{"compound": "4H-silicon carbide", "space_group": "#186", "system": "point defect Zn_C, 4H polytype, hexagonal (h) C site, charge +1, 3 unpaired electrons, no free-carrier scattering, averaged over directions", "method": "HSE06 (partly with r2SCAN force constants) + T-matrix and Boltzmann transport", "remark": "the same calculation in r2SCAN missed its lab check on dopants that give free carriers; the defect's scattering is probably a little low; leaves out scattering by the defect's spin or reorientation; from a small supercell, whose images affect the defect strongly", "threshold defect concentration (10% decrease in lattice thermal conductivity κ_lat, 300 K) [per cm³]": 1.5e+18, "threshold defect concentration (50% decrease in lattice thermal conductivity κ_lat, 300 K) [per cm³]": 4.3e+19}